Simulation summary

Formula, Space group, Case, Theory, Calculated energy band gap [eV]
Lu2AlGaN4, C2/m, on the lattice of Sc2AlGaN4, HSE06, 1.9